First-principles data

Ti at the fcc Rh Σ9 (221)[11̄0] symmetric tilt GB (substituting for Rh 2.4 Å from the boundary plane, one solute atom per 0.87 nm²) was studied in r2SCAN (remark: this method missed its lab check), where its segregation energy from substitutional solution in bulk rhodium (negative when the solute is bound) equals 0.19 eV.